Simulation summary

At the r2SCAN+rVV10 level, methoxo(methyl)bis(methylcyclopentadienyl)hafnium adsorbed on NiAl(110) (clean surface) (lateral cell area: 0.92 nm²) shows an adsorption-induced change in cell dipole moment, positive with the positive end outward of 0.77 e Å, an adsorption-induced work function change of -1.52 eV, a zero-point correction to the adsorption energy, ΔE_ZPE of 0.03 eV and a harmonic-limit adsorption entropy at 250 °C, 1 bar of -231 J/(mol K). According to r2SCAN+rVV10, tricarbonyl(trimethylenemethane)ruthenium adsorbed on amorphous HfO2 with 6.7 F per nm² (1.19 nm² cell) (remark: one patch of a glass that a learned potential made; the slab has a lower form) has an adsorption-induced change in cell dipole moment, positive with the positive end outward of 0.36 e Å, a zero-point correction to the adsorption energy, ΔE_ZPE of 0.03 eV and a harmonic-limit adsorption entropy at 250 °C, 1 bar of -186 J/(mol K). According to r2SCAN+rVV10, H2 adsorbed on Si(100)-(2×1), with one H on each dimer atom, carrying the product of Si-H* + Ru(dmpd)2 → Si-Ru(dmpd)* + Hdmpd (with further changes of bonds) (lateral cell area: 1.18 nm²) (remark: includes a rearrangement of the surface; the precursor's own reaction is doubtful) has an adsorption-induced change in cell dipole moment, positive with the positive end outward of -0.13 e Å, a zero-point correction to the adsorption energy, ΔE_ZPE of 0.17 eV and a harmonic-limit adsorption entropy at 250 °C, 1 bar of -125 J/(mol K). According to r2SCAN+rVV10, (cyclopentadienyl)tris(dimethylamido)hafnium adsorbed on 4H-SiC(0001) with 1 ML of OH (one atop each surface Si) (lateral cell area: 0.98 nm²) (remark: on the hexagonally stacked one of this polytype's two terraces) has an adsorption-induced change in cell dipole moment, positive with the positive end outward of 0.02 e Å, a zero-point correction to the adsorption energy, ΔE_ZPE of 0.04 eV and a harmonic-limit adsorption entropy at 250 °C, 1 bar of -216 J/(mol K). At the r2SCAN+rVV10 level, H2 adsorbed on a full inhibitor layer of pyrrole (bound by pyrrole → C4H4N* + ½ H2; 3.9 per nm²) on bare TiN(100) (1.78 nm² cell) (remark: includes a rearrangement of the surface) shows an adsorption-induced change in cell dipole moment, positive with the positive end outward of -0.02 e Å, an adsorption-induced work function change of 0.02 eV, a zero-point correction to the adsorption energy, ΔE_ZPE of 0.15 eV and a harmonic-limit adsorption entropy at 250 °C, 1 bar of -116 J/(mol K). At the r2SCAN+rVV10 level, tricarbonyl(cycloheptatriene)molybdenum adsorbed on wurtzite-type CoO(0001) surface with a bridging OH coverage of 5.7 nm⁻² (model of the native oxide of Co) (lateral cell area: 1.40 nm²) (remark: includes a rearrangement of the surface; the adsorbed molecule has a nearly broken bond) shows an adsorption-induced change in cell dipole moment, positive with the positive end outward of 0.07 e Å, a zero-point correction to the adsorption energy, ΔE_ZPE of -0.01 eV and a harmonic-limit adsorption entropy at 250 °C, 1 bar of -186 J/(mol K). According to r2SCAN+rVV10, H2O adsorbed on a full inhibitor layer of ethanol (bound by EtOH + OH* → C2H5O* + H2O; 3.4 per nm²) on amorphous WO3 slab with a surface OH density of 4.1 per nm², modeling the native oxide on tungsten (lateral cell area: 1.46 nm²) (remark: one patch of a glass that a learned potential made) has an adsorption-induced change in cell dipole moment, positive with the positive end outward of -0.02 e Å, a zero-point correction to the adsorption energy, ΔE_ZPE of 0.12 eV and a harmonic-limit adsorption entropy at 250 °C, 1 bar of -152 J/(mol K). At the r2SCAN+rVV10 level, H2 adsorbed on hydroxylated monoclinic ZrO2(-111), with 4.5 bridging OH per nm², carrying the product of Ru(dmbd)(CO)3 → Ru(dmbd)(CO)2* + CO (1.33 nm² cell) shows an adsorption-induced change in cell dipole moment, positive with the positive end outward of 0.03 e Å, a zero-point correction to the adsorption energy, ΔE_ZPE of 0.10 eV and a harmonic-limit adsorption entropy at 250 °C, 1 bar of -95 J/(mol K). At the r2SCAN+rVV10 level, H2O adsorbed on a full inhibitor layer of bis(dimethylamino)dimethylsilane (bound by SiMe2(NMe2)2 + H* → SiC4H12N* + C2H7N; 2.0 per nm²) on amorphous MoO3 with 4.1 OH per nm² (a model of molybdenum's native oxide) (1.46 nm² cell) (remark: one patch of a glass that a learned potential made) shows an adsorption-induced change in cell dipole moment, positive with the positive end outward of 0.06 e Å, a zero-point correction to the adsorption energy, ΔE_ZPE of 0.12 eV and a harmonic-limit adsorption entropy at 250 °C, 1 bar of -153 J/(mol K). According to r2SCAN+rVV10, bis(N,N'-diisopropylacetamidinato)cobalt adsorbed on amorphous Si3N4 with 4.3 NH2 and 4.3 NH per nm² (2.33 nm² cell) (remark: one patch of a glass that a learned potential made; the slab has a lower form) has an adsorption-induced change in cell dipole moment, positive with the positive end outward of 0.11 e Å, a zero-point correction to the adsorption energy, ΔE_ZPE of 0.04 eV and a harmonic-limit adsorption entropy at 250 °C, 1 bar of -220 J/(mol K). According to r2SCAN+rVV10, methoxo(methyl)bis(methylcyclopentadienyl)hafnium adsorbed on bare C54-TiSi2(001) slab (lateral cell area: 1.57 nm²) (remark: a lower, reacted state exists; the slab has a lower form) has an adsorption-induced change in cell dipole moment, positive with the positive end outward of 0.80 e Å, an adsorption-induced work function change of -0.93 eV, a zero-point correction to the adsorption energy, ΔE_ZPE of 0.06 eV and a harmonic-limit adsorption entropy at 250 °C, 1 bar of -262 J/(mol K). At the r2SCAN+rVV10 level, Mo(CO)6 adsorbed on bare Ta(110) (1.23 nm² cell) (remark: a bond of the adsorbed molecule is much longer than in the gas) shows an adsorption-induced change in cell dipole moment, positive with the positive end outward of -0.06 e Å, an adsorption-induced work function change of 0.08 eV and a zero-point correction to the adsorption energy, ΔE_ZPE of -0.09 eV. According to r2SCAN+rVV10, H2 adsorbed on disordered RuO2 layer on Ru(0001), with 3.8 OH per nm² (a model of ruthenium's native oxide), carrying the product of O-H* + MoOF4 → O-MoOF3* + HF (lateral cell area: 1.57 nm²) (remark: one patch of a glass that a learned potential made) has an adsorption-induced change in cell dipole moment, positive with the positive end outward of 0.02 e Å, an adsorption-induced work function change of -0.02 eV, a zero-point correction to the adsorption energy, ΔE_ZPE of 0.05 eV and a harmonic-limit adsorption entropy at 250 °C, 1 bar of -70 J/(mol K). At the r2SCAN+rVV10 level, H2 adsorbed on a full inhibitor layer of pivalic acid (bound by tBuCOOH → C5H9O* + O* + ½ H2; 2.6 per nm²) on bare Mo(110) slab (lateral cell area: 1.54 nm²) shows an adsorption-induced change in cell dipole moment, positive with the positive end outward of 0.00 e Å, an adsorption-induced work function change of 0.00 eV, a zero-point correction to the adsorption energy, ΔE_ZPE of 0.06 eV and a harmonic-limit adsorption entropy at 250 °C, 1 bar of -74 J/(mol K). According to r2SCAN+rVV10, H2 adsorbed on amorphous Ta2O5 with 4.7 OH per nm², carrying the product of O-H* + Ru(acac)3 → O-Ru(acac)2* + Hacac (lateral cell area: 1.27 nm²) (remark: one patch of a glass that a learned potential made; the slab has a lower form) has an adsorption-induced change in cell dipole moment, positive with the positive end outward of -0.05 e Å, a zero-point correction to the adsorption energy, ΔE_ZPE of 0.17 eV and a harmonic-limit adsorption entropy at 250 °C, 1 bar of -119 J/(mol K). According to r2SCAN+rVV10, MoOCl4 adsorbed on alpha-cristobalite SiO2(101) with 4.9 surface NH2 sites/nm² (lateral cell area: 1.63 nm²) (remark: the slab has a lower form; the surface is metastable, as it has a lower form) has an adsorption-induced change in cell dipole moment, positive with the positive end outward of -0.79 e Å, a zero-point correction to the adsorption energy, ΔE_ZPE of 0.05 eV and a harmonic-limit adsorption entropy at 250 °C, 1 bar of -185 J/(mol K).